According to DFT (r2SCAN), ordered LaSn0.5Si1.5Sb (space group Fmmm, no. 69) (remark: doubtful: the cell and its end members may not have kept one structure) has a mixing enthalpy with respect to P4/mmm LaSn2Sb and P4/mmm LaSi2Sb of 30.26 meV/atom.